Simulation summary

short-circuited Ru(0001)/Hf₀.₅Zr₀.₅O₂(111)/Ru(0001) capacitor with a polar Pca2_1 film, thickness 6 cation planes, ordered alloy, hcp Ru electrodes strained onto the film, abrupt single-domain, P with respect to cubic fluorite, top interface with its first electrode layer replaced by Al, P directed toward the top by r2SCAN+rVV10 (remark: not checked against measurements) -> modification-induced shift of the top electron barrier height relative to the unmodified interface -0.63 eV